Computed values

[r2SCAN+rVV10] a shorted capacitor of polar (Pca21) HfO2 (001) between W(110) electrodes, 8 cation planes thick, bcc W strained to fit the film, abrupt single-domain model, polarization counted from cubic fluorite, with 1/2 O added for each outermost cation at its top interface, polarized toward the top interface, planes counted from the interface that the polarization points away from (remark: not checked against measurements): out-of-plane polar cation–anion displacement in cation layer 8 = 0.38 Å